- adsorbed SiH3SiH2 on iPr-dad-precovered (0.6 nm⁻²) Co/Si-terminated CoSi(100), 1.56 nm² cell, iPr-dad: 1,4-diisopropyl-1,4-diazabutadiene: rev-vdW-DF2 shortest bond from adsorbate Si to surface Co 2.27 Å, shortest bond from adsorbate Si to surface Si 2.78 Å, shortest bond from adsorbate H to surface Co 1.53 Å, longest Si-H bond length within the adsorbate 1.80 Å, Si-Si bond length within the adsorbate 2.41 Å
- SiH2I* on CoSi2(111) (Si-terminated) with 9.0 Cl per nm² pre-adsorbed, supercell area of 1.12 nm²: rev-vdW-DF2 (remark: the surface itself rearranges; the layer rearranges into a higher form than its reference, and a lower one may exist; may include a further rebuilding of the surface) shortest bond from adsorbate Si to surface Co 2.36 Å, shortest bond from adsorbate Si to surface Si 2.90 Å, Si-H bond length within the adsorbate 1.48 Å, Si-I bond length within the adsorbate 2.55 Å